Computed values

(2×2)-O/Ru(0001) (0.25 ML, hcp hollow), surface Ru atom (bonded to 9 Ru, and to N of the adsorbate; 1.2 Å below the adsorbate-free surface's top heavy atom) beside intact adsorbed NH, surface coverage 0.99 nm⁻² by r2SCAN+rVV10 => minimum bond distance r_min(Ru–Ru) 2.59 Å, largest bond length d(Ru–Ru) 2.74 Å, surface–adsorbate Ru–N bond length 1.99 Å